Calculated properties

KTeO3 (I4, #79) (gap: G0W0) was studied in the Bethe-Salpeter equation (on r²SCAN's bands, from G0W0's gap), where its computed excitation energy of the lowest bright exciton (using the G0W0 quasiparticle gap) equals 2.50 eV.